Computed values

Within scalar-relativistic CCSD(T), an isolated Be⁰–Ta⁰ atom pair (lowest-energy electronic solution found, head-on encounter, energy as E_CM) (remark: not checked against measurements; lacks spin-orbit coupling, which matters here) is found to have a distance of closest approach (at 1 eV) of 1.849 Å, a distance of closest approach (at 3 eV) of 1.616 Å, a distance of closest approach (at 10 eV) of 1.312 Å, a distance of closest approach (at 30 eV) of 1.044 Å and a distance of closest approach (at 100 eV) of 0.792 Å.
an isolated F⁰–Si⁰ atom pair (lowest-energy electronic solution found, head-on encounter, energy as E_CM) was studied in scalar-relativistic PBE0 (remark: not checked against measurements), where its distance of closest approach (at 1000 eV) equals 0.3294 Å and its distance of closest approach (at 3000 eV) equals 0.1987 Å.